Computed values

BaSr2Ti3O9 (space group P-3m1), Sc substituting for Ti (site 2 of 2), 1 in 6
functional: r²SCAN+rVV10
substitution energy: 1.73 eV